Calculated properties

VCrTe3 (space group R-3) by LAK (remark: doubtful: it includes the strain energy of another functional's geometry) → E_form -0.37 eV atom⁻¹
ZnSeO3 (space group Pnma) by DFT (PBEsol) → E_form -1.11 eV atom⁻¹; vs measured: ZnSeO3 (α): formation enthalpy -636.8 kJ/mol, or -1.32 eV/atom (298 K, approximate, derived from dissolution enthalpy, acid solution calorimetry)
GeSiO4 (space group C2/m) by SevenNet-0 (machine-learned potential) → E_form -2.06 eV atom⁻¹
Ru4Rh2CoNiAl8 (space group Cmmm) by DFT (PBEsol) → E_form -0.77 eV atom⁻¹
Al2PAs (space group Pm) by DFT-LDA (remark: doubtful: it includes the strain energy of another functional's geometry) → E_form -0.53 eV atom⁻¹
NbSnS4 (space group P2/m) by MACE-MPA-0 (machine-learned potential) (remark: doubtful: it includes the strain energy of another functional's geometry) → E_form -0.60 eV atom⁻¹
Au3Ag (space group C2/m) by DFT (PBEsol) → E_form -0.04 eV atom⁻¹
BiSbSTe2 (space group R3m) by PBE+D3(BJ) → E_form -0.24 eV atom⁻¹
InAlO3 (space group R3c) by PBEsol+D3(BJ) → E_form -2.37 eV atom⁻¹
cubic Laves phase SrPd2 by PET-OMat-S (machine-learned potential) → E_form -0.64 eV atom⁻¹
wurtzite cadmium telluride by PET-MAD-S 1.6 (machine-learned potential) → E_form -0.58 eV atom⁻¹; vs measured: CdTe (F-43m): formation enthalpy -92.5 kJ/mol (single crystal, 298 K)
Be4La2YScO10 (space group P1) by DFT-LDA (remark: doubtful: it includes the strain energy of another functional's geometry) → E_form -3.47 eV atom⁻¹